Computed values

Within DFT-r2SCAN, HfTi2C2 [R-3m] is found to have an enthalpy of formation of -0.84 eV/atom.